First-principles data

amorphous HfO2 with 6.7 OH per nm², reaction C2H5S2* → C2H4S + S* + H* at a full inhibitor layer of 1,2-ethanedithiol (bound by ethanedithiol + OH* → C2H5S2* + H2O; 3.3 per nm²), 1.19 nm² cell | transition-state theory on r2SCAN+rVV10 (remark: this method missed its lab check on layers' densities and losses; one patch of a glass that a learned potential made; with estimated vibrations) | log10 of the prefactor of the forward reaction in s⁻¹ (250 °C) 13.7 | log10 of the rate constant of the forward reaction in s⁻¹ (250 °C) -7.0
bare Ru(0001), reaction C2H5S* → C2H4 + SH* at a full inhibitor layer of diethyl sulfide (bound by Et2S → C2H5S* + C2H5*; 2.5 per nm²), 1.57 nm² cell | transition-state theory on r2SCAN+rVV10 (remark: this method missed its lab check on layers' densities and losses; the reference surface relaxed to a lower form; with estimated vibrations) | log10 of the prefactor of the forward reaction in s⁻¹ (250 °C) 13.3 | log10 of the rate constant of the forward reaction in s⁻¹ (250 °C) -1.0
bare TiN(100) slab, reaction C8H17S* → C8H16 + SH* at a full inhibitor layer of 1-octanethiol (bound by OctSH → C8H17S* + ½ H2; 5.6 per nm²), 1.78 nm² supercell | transition-state theory on r2SCAN+rVV10 (remark: this method missed its lab check on layers' densities and losses; with estimated vibrations) | log10 of the prefactor of the forward reaction in s⁻¹ (250 °C) 13.6 | log10 of the rate constant of the forward reaction in s⁻¹ (250 °C) -15.6
W (110), bare, reaction PC8H19O3* → C8H18 + PHO3* at a full inhibitor layer of octylphosphonic acid (bound by OctPO3H2 → PC8H18O3* + ½ H2; 5.4 per nm²), 1.48 nm² supercell | transition-state theory on r2SCAN+rVV10 (remark: this method missed its lab check on layers' densities and losses; with estimated vibrations) | log10 of the prefactor of the forward reaction in s⁻¹ (250 °C) 13.5 | log10 of the rate constant of the forward reaction in s⁻¹ (250 °C) -4.8